According to PBEsol, the band of the Si-O stretch of OH bonded to Si (the higher in wavenumber of 2 such; 3 modes per cell) at the reacting site after the step O-SiMe3* + Sn(NMe2)4 → O-Sn(NMe2)3* + SiMe3(NMe2) (earlier: SiMe3(NMe2) binds at O-H and loses NMe2 as HNMe2) on SiO₂(101) (α-cristobalite, 4.9 single silanols/nm²) (A_cell = 1.6 nm²) (remark: such values missed their lab check in r2SCAN+rVV10; the product may have lower forms) has a harmonic wavenumber (intensity-weighted mean) of 976 cm-1.